Simulation summary

Si3C5, 2D slab, under an in-plane biaxial strain of -0.8%
functional: HSE06@PBE
remark: doubtful
IP: 5.38 eV